Simulation summary

Crystal; System; Functional; Remark; Result
underdense amorphous InGaZnO4 of density 4.75 g/cm³; "O atom (neighbours Zn at 1.87 Å (which has 3 O), Zn at 1.95 Å (4 O), Ga at 2.04 Å (3 O); 2.96 Å from the defect) at an O vacancy (charge 0; the missing O was bonded to 1 In and 2 Ga; nearest metals Ga at 1.5 Å, In at 1.9 Å, Ga at 2.7 Å, Zn at 3.2 Å and Zn at 3.3 Å), 1 eV broadening applied, energy calibrant: measured ZnO peak"; r²SCAN with a full core hole; "not checked against measurements; a learned potential made the glass"; "peak cross-section of the O K-edge absorption (1st of 3 peaks) 0.95 Mb; peak cross-section of the O K-edge absorption (2nd of 3 peaks) 0.92 Mb; peak cross-section of the O K-edge absorption (3rd of 3 peaks) 0.77 Mb"
amorphous In-Zn oxide (In:Zn = 1:3); O atom (neighbours Zn at 1.96 Å (which has 4 O), Zn at 1.98 Å (4 O), Zn at 2.00 Å (4 O), Zn at 2.00 Å (4 O)), defect-free, quenched sample 4, 1 eV broadening, energy scale calibrated to ZnO's measured peak; r²SCAN with a full core hole; "not checked against measurements; a learned potential made the glass"; "peak cross-section of the O K-edge absorption (1st of 4 peaks) 1.10 Mb; peak cross-section of the O K-edge absorption (2nd of 4 peaks) 0.48 Mb; peak cross-section of the O K-edge absorption (3rd of 4 peaks) 0.42 Mb; peak cross-section of the O K-edge absorption (4th of 4 peaks) 0.37 Mb"
non-crystalline Ga2O3; O atom (neighbours Ga at 1.84 Å (which has 4 O), Ga at 1.89 Å (6 O), Ga at 1.90 Å (5 O)), defect-free, melt-quenched sample 4, broadened by 1 eV, energy scale aligned to the experimental peak of ZnO; LAK with a full core hole on r²SCAN geometries; "not checked against measurements; a learned potential made the glass"; "peak cross-section of the O K-edge absorption (1st of 4 peaks) 1.18 Mb; peak cross-section of the O K-edge absorption (2nd of 4 peaks) 0.79 Mb; peak cross-section of the O K-edge absorption (3rd of 4 peaks) 0.70 Mb; peak cross-section of the O K-edge absorption (4th of 4 peaks) 0.59 Mb"
a-InGaZnO (In:Ga:Zn = 1:3:6); "O atom (neighbours Ga at 1.81 Å (which has 4 O), Zn at 1.88 Å (4 O), Zn at 1.91 Å (4 O); 2.96 Å from the defect) at an O vacancy (charge +2; the missing O was bonded to 1 Ga and 3 Zn; nearest metals Zn at 2.0 Å, Zn at 2.5 Å, Zn at 2.7 Å, Ga at 2.8 Å and Ga at 3.1 Å), 1 eV broadening applied, energy calibrant: measured ZnO peak"; r²SCAN with a full core hole; "not checked against measurements; a learned potential made the glass; includes a lasting rearrangement of the glass"; "peak cross-section of the O K-edge absorption (1st of 3 peaks) 0.92 Mb; peak cross-section of the O K-edge absorption (2nd of 3 peaks) 0.80 Mb; peak cross-section of the O K-edge absorption (3rd of 3 peaks) 0.53 Mb"